First-principles data

crystal & case & functional & remark & result \\
\hline
hydroxyl-covered monoclinic HfO2(001) with a bridging OH density of 7.6 × 10¹⁴ cm⁻² & surface Hf atom (bonded to 6 O, and to N of the adsorbate; 0.9 Å below the adsorbate-free surface's top heavy atom) beside the adsorbed product of the step O-H* + Hf(NMe2)4 → O-Hf(NMe2)3* + HNMe2, areal coverage of 0.95 per square nanometer & r2SCAN ΔSCF on r2SCAN+rVV10 geometries & its lab check passed, but had no case like this; the product may have lower forms; less sure for a transition metal in a compound & hafnium 4f7/2 core-electron binding energy shift (ΔCEBE) from the same level in the substrate -0.05 eV; Hf 4f7/2 initial-state shift vs. the substrate line -0.11 eV; final-state (screening) contribution to the Hf 4f7/2 binding energy shift from the substrate line 0.06 eV \\
fluorinated rutile TiO2(110), with 5.2 terminal F and 5.2 bridging F per nm² & surface F atom (bonded to 2 Ti; 0.6 Å below the surface's top heavy atom; one of 6 alike) & r2SCAN ΔSCF on r2SCAN+rVV10 geometries & its lab check passed, but had no case like this; one of several forms of this termination; the surface is metastable, as it has a lower form & F 1s core-electron binding energy (CEBE) relative to vacuum after calibration to a single measured line 692.29 eV \\
amorphous mixed oxide of indium, gallium and zinc in the atomic proportions 1:2:1 & O atom (bonded to 2 Ga and 1 Zn; 3.60 Å from the defect) at an O vacancy (charge +2; the missing O was bonded to 2 In and 1 Ga; nearest metals Ga at 2.0 Å, In at 2.0 Å, In at 2.9 Å, In at 3.4 Å and Ga at 3.5 Å) & r²SCAN & such values missed their lab check; a learned potential made the glass; includes a lasting rearrangement of the glass; the sign means little, as η is near 1 & ¹⁷O NMR quadrupolar coupling parameter C_Q 5.29 MHz; EFG asymmetry parameter η 0.90 \\
gaseous MoF5 in the saturated vapor over solid Mo4F20 & molecular crystal, sp. gr. C2/m, Z(primitive) = 1 & r2SCAN+rVV10//rev-vdW-DF2 & the same calculation in rev-vdW-DF2 missed its lab check on differences between like compounds; melting and decomposition are ignored; the crystal's vibrations may need more k-points; a very soft mode may overstate the entropy and pressure & mole fraction x at the 1 Torr vapor-pressure temperature 0.0019 \\
NiAl(110) at a terrace Cl density of 1.1 per nm² & etch step *NiCl + *Cl → NiCl2(g) (the Ni is an adatom, and takes Cl from the terrace), surface unit cell of 0.92 nm² & rev-vdW-DF2//r2SCAN+rVV10 & not checked against measurements; a structure isn't fully relaxed; the open-shell product is less sure & E_des of the gaseous product 2.96 eV \\
reaction cyclo[C(CH2CH3)CH2CH2CHCH]* → EtCpH* + H* on Si-terminated NiSi2(111) & EtCpH: 1-ethylcyclopentadiene & r2SCAN+rVV10//rev-vdW-DF2 & the same calculation in rev-vdW-DF2 missed its lab check; the barrier may be too low, as DFT didn't follow the whole path & activation energy from the adsorbed reactant 1.21 eV \\
a-InGaZnO4 (low density, 5.53 g/cc) & O atom (bonded to 2 In and 2 Zn; 2.51 Å from the defect) at an O vacancy holding two H (charge +2; as one H on metal and a hydroxyl; the missing O was bonded to 2 In and 2 Zn; nearest metals In at 1.9 Å, In at 2.1 Å, Zn at 2.4 Å, Zn at 3.1 Å and Ga at 3.6 Å) & r²SCAN & such values missed their lab check; a learned potential made the glass & ¹⁷O NMR quadrupolar coupling parameter C_Q -2.40 MHz; EFG asymmetry parameter η 0.71 \\
vacant S site near the amorphous Al2O3/monolayer MoS2 interface & z = 1.5 Å into the ML MoS2 from interface 2, site with 3 Mo nearest neighbours & TASK & one site in one model; one charge is only metastable; a nearby site is lower; a lower state of another sort isn't counted; a broken-symmetry spin state; the same calculation in HSE06 missed its lab check & -1/-2 transition energy above the valence-band top of single-layer MoS2 2.10 eV \\
bare CoSi2(111) slab whose topmost trilayer is Si–Co–Si & C atom (bonded to H and C, and to Si and Co of the surface; one of 2 alike) of intact adsorbed C2H2, areal coverage of 0.91 per square nanometer & r2SCAN ΔSCF on r2SCAN+rVV10 geometries & not checked against measurements & C 1s core-level shift relative to C bonded to H and C in gas-phase C2H2 (adsorbate-free surface's work function added) -2.74 eV; initial-state part of the C 1s shift (relative to C bonded to H and C in gaseous C2H2, after adding the adsorbate-free surface's work function) 1.47 eV; final-state (screening) part of the C 1s shift (relative to C bonded to H and C in gaseous C2H2, after adding the adsorbate-free surface's work function) -4.21 eV \\
c-indium oxide & missing oxygen atom, charge +1, spin 1/2, about C1 symmetry, nucleus: In with 5 O at 2.11 to 2.16 Å, 4.06 Å from the atom with the most spin & HSE06 & probably depends on the cell's size & indium-115 quadrupole coupling constant eQV_zz/h 225 MHz; EFG asymmetry parameter η 0.28; Voronoi spin population of the atom 0.094 electrons; Ns↑ − Ns↓ in the atom's PAW sphere 0.024 electrons; net p-electron spin within the atom's projector augmented-wave sphere 0.010 electrons; d-projected spin magnetization within the atom's PAW sphere 0.004 electrons \\
one N atom replacing one O atom in amorphous In-Ga-Zn oxide (In:Ga:Zn atomic ratio 2:1:2) & site average & DD-PBE0 & a learned potential made the glass; not checked against measurements, and a related check on crystals missed; a single hole may be bound too weakly & donor ionization energy (0/+1) 0.96 eV; (-1/0) defect level below the bottom of the conduction band 1.12 eV; (0/+1) defect level above the top of the valence band 2.19 eV; acceptor ionization energy (-1/0) 2.03 eV \\
amorphous In-Ga oxide (In:Ga = 2:1) & O atom (bonded to 3 In and 1 Ga; 3.97 Å from the defect) at interstitial H (charge -1; as a hydroxyl; nearest metals In at 2.4 Å, In at 2.5 Å, In at 2.6 Å, Ga at 2.8 Å and In at 3.1 Å) & r²SCAN & such values missed their lab check; a learned potential made the glass; the structure isn't a minimum in HSE06; it may ionize in a larger cell; metals trap two of the electrons, and in HSE06 such forms are almost never as stable as charge +1 & ¹⁷O NMR quadrupolar coupling parameter C_Q -2.03 MHz; EFG asymmetry parameter η 0.68 \\